DFT results

[DD-RSH-CAM] ordered Hf0.5Zr0.5O2 [No. 65], substitutional Pb impurity at the Hf site (Pb_{Hf}) (remark: this charge state isn't settled): nearest-neighbour Pb–O distance, charge state -2 = 2.33 Å, off-center displacement of Pb (charge state -2) = 0.01 Å